Simulation summary

We ran HLE17 on In2ZrCl6 (R-3) (on the lattice of In2ZrBr6) (remark: doubtful) and found that its hole mass (harmonic mean over directions) is 1.372 m_e. We ran PBEsol on ordered Sr0.5Ca0.5O (R-3m) (+2% biaxial strain in the (0001) plane) and found that its hole mass (harmonic mean over directions) is 0.866 m_e, its energy relative to the unstrained cell is 7.199 meV/atom and its mean in-plane stress, positive in tension is 3.892 GPa. We ran LDA on lithium hydrosulfide (Pmc21) and found that its hole mass (harmonic mean over directions) is 0.881 m_e. We ran PBEsol on Cd6ZnTe7 (R3m) and found that its hole mass (harmonic mean over directions) is 0.146 m_e.